Calculated properties

Formula, System, Theory, Remark, Result
isolated slab with 5 metal-atom layers built from bulk P42/nmc Hf0.5Zr0.5O2 in the (101) orientation, "indexed with a = 3.6 Å, b = 3.6 Å, c = 5.2 Å, alternating Hf/Zr layers, coverage of 1 HF per 45 Å² surface cell on each side", one-shot HSE06 on r2SCAN+rVV10 orbitals and geometries, not checked against measurements; sensitive to the arrangement of H; the k-mesh can miss a band edge, "electron affinity E_ea of the termination with the higher vacuum energy, using the bulk conduction band edge 2.56 eV; electron affinity measured from the bulk E_C to the lower of the two surface vacuum levels 2.49 eV"
dissociative ionization of gaseous RuClBr3 into RuBr3 + Cl⁺ + 2 e⁻ by electron impact, -, r2SCAN-D4//ωB97X-D3(BJ), not checked against measurements, thermodynamic threshold energy at 0 K 15.73 eV